First-principles data

1. NaCaSnCl5 in P1: r2SCAN+rVV10 magnetization M 0.00 μB per atom
2. Cs2NiGaO4 in I-4: r2SCAN+U magnetization M 0.00 μB per atom